DFT results

## SiO₂(101) surface in the α-cristobalite phase with a silanol number of 4.9 OH/nm² (single silanols), etch step (*O)SiCl3 + HF(g) → *OH + SiCl3F(g) (HF breaking the last Si-O back bond; once the site has reacted with 2 HCl), 1.63 nm² cell
transition-state theory on RPBE//r2SCAN+rVV10 results
remark: r2SCAN+rVV10 missed its lab check on barriers
log10 of the elementary-step rate per free surface site in s⁻¹ from the gas at p = 1 Torr and T = 25 °C: -21.4
log10 of the elementary-step rate per free surface site in s⁻¹ from the gas at p = 1 Torr and T = 250 °C: -11.3
log10 of the elementary-step rate per free surface site in s⁻¹ from the gas at p = 1 Torr and T = 600 °C: -5.8
log base 10 of the per-second reaction rate constant of the adsorbed species at 25 °C: -13.6

## hydroxylated β-Ga₂O₃(010) with 5.8 terminal and 5.8 bridging OH/nm², reaction OH* + H2S → SH* + H2O (surface group's replacement), 1.37 nm² cell
transition-state theory on ωB97M-V//r2SCAN+rVV10 results
remark: not checked against measurements; the barrier may be largely the molecule's release from another site
common logarithm of the barrier-crossing frequency per free site, in s⁻¹, from the gas at 1 Torr and 100 °C: 2.4
common logarithm of the barrier-crossing frequency per free site, in s⁻¹, from the gas at 1 Torr and 200 °C: 2.3
common logarithm of the barrier-crossing frequency per free site, in s⁻¹, from the gas at 1 Torr and 300 °C: 2.2
common logarithm of the barrier-crossing frequency per free site, in s⁻¹, from the gas at 1 Torr and 400 °C: 2.2
log10[k(100 °C)/s⁻¹], starting from the adsorbed state: 7.1
log10[k(200 °C)/s⁻¹], starting from the adsorbed state: 8.3

## Br-Ge(111) surface with each top Ge atom singly terminated, etch step (*Ge)3GeBr + HF(g) → (*Ge)2GeBrF + *GeH (HF breaking the Ge-Ge back bond), 1.25 nm² cell
transition-state theory on r2SCAN+rVV10 results
remark: this method missed its lab check on barriers; a higher saddle may lie on the way; other bonds change too
log10 of the elementary-step rate per free surface site in s⁻¹ from the gas at p = 1 Torr and T = 25 °C: -38.2
log10 of the elementary-step rate per free surface site in s⁻¹ from the gas at p = 1 Torr and T = 250 °C: -20.4
log10 of the elementary-step rate per free surface site in s⁻¹ from the gas at p = 1 Torr and T = 600 °C: -10.8
log base 10 of the per-second reaction rate constant of the adsorbed species at 25 °C: -32.9
log base 10 of the per-second reaction rate constant of the adsorbed species at 250 °C: -13.9

## otherwise clean AlN(10-10), reaction GeH4(g) + NH2* → NH(GeH3)* + H2(g) (exchange with a surface group; the molecule's Ge atom gives one of its own H atoms to the leaving group, and takes the surface's) at a surface Al atom, a neighbouring N bears H, 1.23 nm² cell
transition-state theory on rev-vdW-DF2//r2SCAN+rVV10 results
remark: not checked against measurements; a lower path may exist; the reference surface relaxed to a lower form; the surface rearranged as it relaxed
common logarithm of the barrier-crossing frequency per free site, in s⁻¹, from the gas at 1 Torr and 1100 °C: -3.0
common logarithm of the barrier-crossing frequency per free site, in s⁻¹, from the gas at 1 Torr and 1350 °C: -1.6
common logarithm of the barrier-crossing frequency per free site, in s⁻¹, from the gas at 1 Torr and 1600 °C: -0.6
log10 of the rate constant in s⁻¹ from an intermediate at 1100 °C: 3.4
log10 of the rate constant in s⁻¹ from an intermediate at 1350 °C: 5.2
log10 of the rate constant in s⁻¹ from an intermediate at 1600 °C: 6.5

## (0001) surface of α-Al₂O₃, hydroxylated with 15.3 bridging OH per nm², reaction O-H* + Si3H8 → O-SiH2(SiH3)* + SiH4 (first ligand exchange), 1.37 nm² cell
transition-state theory on r2SCAN+rVV10 results
remark: this method missed its lab check on barriers
common logarithm of the reaction rate in s⁻¹ per open site under 1 Torr of reactant gas at 100 °C: -13.5
common logarithm of the reaction rate in s⁻¹ per open site under 1 Torr of reactant gas at 200 °C: -10.7
common logarithm of the reaction rate in s⁻¹ per open site under 1 Torr of reactant gas at 300 °C: -8.8
common logarithm of the reaction rate in s⁻¹ per open site under 1 Torr of reactant gas at 400 °C: -7.5
base-10 log of the elementary-step rate constant, in s⁻¹, from the adsorbed initial state at 100 °C: -7.7
base-10 log of the elementary-step rate constant, in s⁻¹, from the adsorbed initial state at 200 °C: -3.6

## amorphous Si2N2O with 1.7 NH2, 3.4 OH and 3.4 NH per nm², etch step (*NH)2(*O)Si(OH) + HCl(g) → (*NH)2(*O)SiCl + H2O(g) (HCl replacing OH), at the Si that starts bonded to O at 1.62, O at 1.66, N at 1.70 and N at 1.73 Å, whose 1.62 Å bond breaks, 1.18 nm² cell
transition-state theory on rev-vdW-DF2//r2SCAN+rVV10 results
remark: r2SCAN+rVV10 missed its lab check on barriers; its edge-sharing tetrahedra may be unusually reactive; one patch of a glass that a learned potential made; one site of one small amorphous model; the surface is metastable, as it has a lower form
log10 of the elementary-step rate per free surface site in s⁻¹ from the gas at p = 1 Torr and T = 250 °C: -6.1
log10 of the elementary-step rate per free surface site in s⁻¹ from the gas at p = 1 Torr and T = 600 °C: -2.5